Calculated properties

| Formula | System | Method | Remark | Result |
|---|---|---|---|---|
| Si–Cl bond rupture in liquid water by H2O attack on SiH₂(SiH₃)–Cl (a model cluster for halogen-etched Si) | neat H₂O, associative path, 3 added explicit H₂O | ωB97M-V/SMD//B3LYP-D4 | this method missed its lab check; no saddle was found, so a constrained structure stands in for it | Gibbs energy of the first transition state relative to the separated reactants (Si-O forms, 25 °C) 23.6 kJ/mol |
| aqueous-phase hydrolytic Si–F bond scission facilitated by HF in the Si(SiH₃)₃–F cluster representing a halogen-etched Si surface | 3 extra explicit H2O, [etchant] = 1 M, associative pathway | r2SCAN-D4/SMD//B3LYP-D4 | this method missed its lab check; no saddle was found, so a constrained structure stands in for it | Gibbs energy of the first transition state relative to the separated reactants (Si-O forms, 25 °C) 68.5 kJ/mol |
| aqueous-phase Si–N bond cleavage by H2O in the silicon nitride model cluster Si(NH₂)₂F-N(SiH₃)₂ | neat H₂O, associative path, 3 added explicit H₂O | ωB97M-V/SMD//B3LYP-D4 | this method missed its lab check; in ωB97M-V/SMD it lies below a neighboring minimum, so is no barrier from that side | Gibbs energy of the first transition state relative to the separated reactants (Si-O forms, 25 °C) 44.9 kJ/mol; Gibbs energy of the fifth transition state relative to the separated reactants (H transfer, 25 °C) 20.7 kJ/mol; Gibbs energy of the seventh transition state relative to the separated reactants (Si-N breaks, 25 °C) 16.3 kJ/mol |
| aqueous reaction of water with the SiO₂ model cluster Si(OH)₃-OSi(OH)F₂ that breaks the Si–O bond | neat H₂O, associative path, 3 added explicit H₂O | LC-ωPBE-D3(BJ)/SMD//B3LYP-D4 | this method missed its lab check; in ωB97M-V/SMD it lies below a neighboring minimum, so is no barrier from that side | Gibbs energy of the first transition state relative to the separated reactants (Si-O forms and 2 H transfers, 25 °C) 62.1 kJ/mol; Gibbs energy of the second transition state relative to the separated reactants (Si-O breaks and H transfer, 25 °C) 67.6 kJ/mol |
| the aqueous cleavage of the Ge-O bond of GeH2(SiH3)-OH (a cluster model of SiGe) by F⁻ | 3 further explicit waters, etchant at 1 mol/L, associative path | LC-ωPBE-D3(BJ)/SMD//B3LYP-D4 | this method missed its lab check; no saddle was found, so a constrained structure stands in for it | Gibbs energy of the first transition state relative to the separated reactants (Ge-F forms, 25 °C) 45.5 kJ/mol; Gibbs energy of the third transition state relative to the separated reactants (Ge-O breaks, 25 °C) 86.9 kJ/mol |
| aqueous cleavage of the Sn-O bond of Sn(OH)3-OIn(OH)2(H2O) (a cluster model of an oxide of In, Ga, Zn or Sn, such as IGZO or ITO) by oxalic acid | 3 added explicit waters, c(etchant) = 1 mol/L, via initial addition of the new group to the metal | ωB97M-V/C-PCM//B3LYP-D4 | this method missed its lab check; the vibrations don't confirm a saddle; includes the metal's uptake of water; the metal may hold too few waters; forms with a further bridge, which can be much lower, were left out | Gibbs energy of the first transition state relative to the separated reactants (Sn-O forms, 25 °C) 6.0 kJ/mol |
| the aqueous cleavage of the Si-As bond of Si(OH)3-AsH2 (a cluster model of arsenic-doped silicon) by water | 3 further explicit waters, in pure water, associative path | r2SCAN-D4/SMD//B3LYP-D4 | this method missed its lab check; in ωB97M-V/SMD it lies below a neighboring minimum, so is no barrier from that side | Gibbs energy of the first transition state relative to the separated reactants (Si-O forms, 25 °C) 58.0 kJ/mol; Gibbs energy of the third transition state relative to the separated reactants (2 H transfers, 25 °C) 47.6 kJ/mol |
| OH⁻-induced Ge–Ge cleavage of GeH(GeH₃)₂-GeH₃ in water (cluster model for Ge) | 3 additional explicit water molecules, 1 M etchant, direct pathway without adduct formation | r2SCAN-D4/SMD//B3LYP-D4 | this method missed its lab check; no saddle was found, so a constrained structure stands in for it; in ωB97M-V/SMD it lies below a neighboring minimum, so is no barrier from that side | Gibbs energy of the first transition state relative to the separated reactants (Ge-O forms and Ge-Ge breaks, 25 °C) 95.2 kJ/mol |
| aqueous Si-Si bond oxidation reaction Si(SiH₃)(OH)₂-SiH₃ + H₂O₂ (cluster model of silicon) | stepwise oxidation mechanism, 3 additional explicit waters, etchant concentration 1 mol/L | LC-ωPBE-D3(BJ)/SMD//B3LYP-D4 | this method missed its lab check; in ωB97M-V/SMD it lies below a neighboring minimum, so is no barrier from that side | Gibbs energy of the first transition state relative to the separated reactants (Si-O forms and H transfer, 25 °C) 69.8 kJ/mol |
| aqueous cleavage of the Si-Si bond of SiH2-SiH2 in the ring SiH2(SiH2)5 (a cluster model of amorphous silicon) by water | neat H₂O, associative path, 3 added explicit H₂O | r2SCAN-D4/SMD//B3LYP-D4 | this method missed its lab check; in ωB97M-V/SMD it lies below a neighboring minimum, so is no barrier from that side | Gibbs energy of the first transition state relative to the separated reactants (Si-O forms and 2 H transfers, 25 °C) 101.9 kJ/mol; Gibbs energy of the third transition state relative to the separated reactants (2 H transfers, 25 °C) 90.2 kJ/mol |
| the aqueous cleavage of the Si-Ge bond of Si(OSiH3)3-GeH3 (a cluster model of SiGe under its native oxide) by F⁻ | 3 further explicit waters, etchant at 1 mol/L, associative path | ωB97M-V/C-PCM//B3LYP-D4 | this method missed its lab check; in ωB97M-V/SMD it lies below a neighboring minimum, so is no barrier from that side | Gibbs energy of the first transition state relative to the separated reactants (Si-F forms, 25 °C) 37.5 kJ/mol |
| hydrolytic cleavage of the Si–O bond in aqueous Si(OH)₃-OH | neat H₂O, associative path, 3 added explicit H₂O | r2SCAN-D4/SMD//B3LYP-D4 | this method missed its lab check; in ωB97M-V/SMD it lies below a neighboring minimum, so is no barrier from that side | Gibbs energy of the first transition state relative to the separated reactants (Si-O forms, 25 °C) 54.2 kJ/mol; Gibbs energy of the second transition state relative to the separated reactants (2 H transfers, 25 °C) 73.9 kJ/mol; Gibbs energy of the third transition state relative to the separated reactants (2 H transfers, 25 °C) 73.8 kJ/mol |